Simulation summary

When Cu substituting for Ir in MgIrGe (P4/nmm) (1 in 8) is calculated with DFT-r2SCAN, the lattice constant a is 4.095 angstrom, the c-axis lattice parameter is 6.122 angstrom, the avg. dopant–NN distance (12 neighbors) is 2.729 angstrom and the relative change in mean atomic volume is -0.175 %. When a neutral Cu antisite on the Sc site in Sc₂ZrCoCu₂Al₃ (Amm2) (36-atom cell, from the pure elements) is calculated with r2SCAN+rVV10 (remark: doubtful: it includes the strain energy of another functional's geometry), the defect formation energy is 2.07 eV. We ran DFT-HSE06 on a (100) slab of Sr₂CuGaO₃S (P4/nmm) (5.8 Å film) (remark: doubtful: it includes the strain energy of another functional's geometry) and found that its surface energy σ is 0.94 J/m². We ran DFT-r2SCAN on a neutral Al monovacancy in LaPt₃Al₂ (P6/mmm) (36-atom cell, from the pure elements) and found that its defect formation energy is 1.96 eV. When a Cl-for-Te substitution (site 2 of 3) in a sheet of bismuth telluride (1 in 18) is calculated with DFT-r2SCAN, the lattice constant a is 4.440 angstrom, the unit-cell parameter b is 11.05 angstrom, the thickness between the outermost atoms is 6.468 angstrom, the avg. dopant–NN distance (3 neighbors) is 2.999 angstrom and the per-atom area change ΔA/A0 is 1.292 %. When a Ge-for-Ga substitution in ordered In₀.₇₅Ga₀.₂₅P₀.₅Sb₀.₅ (R3m) (1 in 4) is calculated with DFT-HSE06, the near-Fermi-level density of states (DOS, window half-width ≈ 0.4 eV) is 0.109 states/eV per atom. We ran PBEsol+DMFT on Ta4CrMo5C4N6 (P3m1) (close pair) and found that its largest lasting magnetic moment of any d shell in the paramagnetic regime is 2.211 Bohr magnetons and its largest instantaneous d-electron local moment is 2.783 Bohr magnetons. When the (110) surface of MnCo5Ga4 (P4/mmm) (6.0 Å film) is calculated with DFT-r2SCAN (remark: doubtful: the cell isn't fully relaxed), the near-Fermi-level density of states (DOS, window half-width ≈ 0.2 eV) is 0.512 states/eV per atom, the degree of spin polarisation around EF is -15.81 % and the highest spin moment of any atom is 3.685 Bohr magnetons. We ran vdW-DF3-opt2 on Ta5Mo4Pt (P4/mmm) and found that its near-Fermi-level density of states (DOS, window half-width ≈ 0.2 eV) is 0.776 states/eV per atom. We ran DFT-HSE06 on a neutral O monovacancy (site 1 of 7) in strontium pyrovanadate (P1̄) (44-atom cell) and found that its mean radial displacement of the defect's first coordination shell (positive outward) is 0.305 angstrom and its largest displacement magnitude among host-lattice atoms is 0.327 angstrom. We ran DFT-PBEsol on the (10-10) surface of Ga3As2Sb (P31m) (18.5 Å film) and found that its ionization potential (IP) is 4.61 eV. We ran DFT-HSE06 on a (110) slab of Ca₅Pd₄Au (P4/mmm) (9.9 Å film) (remark: doubtful: it includes the strain energy of another functional's geometry) and found that its surface energy σ is 0.69 J/m². When a (112̄0) slab of Ag₂Cu₇ (P3̄1m) (4.6 Å film) is calculated with DFT-PBEsol, the surface energy σ is 1.55 J/m². We ran DFT-r2SCAN on a (101̄0) slab of Zr₆CuAs₂ (P6̄2m) (12.8 Å film) and found that its average nearest-neighbor distance is 2.728 angstrom, its z_max − z_min of the slab's atomic positions is 11.15 angstrom and its minimum nearest-neighbour distance is 2.598 angstrom. We ran optB88-vdW on neutral N in an interstitial position in Ti₁₁Sb₅ (C2) (32-atom cell) and found that its near-Fermi-level density of states (DOS, window half-width ≈ 0.4 eV) is 1.000 states/eV per atom. When a Zr-for-Ta substitution in TaMoN (P4/nmm) (1 in 8) is calculated with rMS-RPBEl, the near-Fermi-level density of states (DOS, window half-width ≈ 0.4 eV) is 0.266 states/eV per atom.